First-principles data

* orthorhombic RhSi (space group Pnma), migration of the Mn interstitial, lattice parameters b < a < c: PBEsol on r2SCAN geometries magnetic moment of the manganese atom in the minimum-energy configuration 1.37 μB